DFT results

compound; space group; case; theory; result
InSb2Se; R3m; sheet, 1-layer slab; r2SCAN; DOS within ~0.2 eV of E_F 0.573 states/eV per atom
L10 CoPt; -; Ir at the Pt position, 12.5% Ir-doped; r2SCAN; "DOS within ~0.4 eV of E_F 0.847 states/eV per atom; spin polarisation in the vicinity of the Fermi level -60.45 %; total magnetization of the cell 19.85 μB; largest single-site spin moment (m_max) 2.150 μB"
Ge23Se; P1; intermediate pair; HSE06; calculated HOMO-LUMO gap 0.162 eV
V3W; Fm-3m; (1 1 0)-oriented surface, 6.4 Å thin film; LDA+SOC; surface energy σ 3.09 J/m^2